Computed values

formula; space group; system; method; remark; result
B2TeSeS2; P-1; -; r²SCAN; doubtful; mean electron mass 1.68 electron masses
FeCo6Ga3 (010); P2_1/m; film 8.0 angstroms in thickness; HSE; -; work function 4.49 eV
CoPTe (001); P2_13; film 11.5 angstroms in thickness; GGA-PBEsol; -; surface energy 1.04 J/m²
SrCa2Te3 (010); Immm; film 16.1 angstroms in thickness; SCAN+rVV10; -; ionization potential 4.81 eV
NaPt3O4; Pm-3n; point defect N_O, substitution level 1/16; MS-PBEl; doubtful: it includes the strain energy of another functional's geometry; substitution energy 2.38 eV
MgYAu2 (10-10); P6_3/mmc; film 8.0 angstroms in thickness; PET-MAD-S 1.6 (machine-learned potential); -; surface energy 1.41 J/m²
Mo2SSe2Te; -; 2D sheet; GGA-PBEsol; doubtful; ionization potential 5.38 eV
Fe3Pd13; Amm2; point defect Cu_Pd (site 3 of 7), substitution level 1/26; HSE; doubtful; net spin moment of the cell 27.85 μB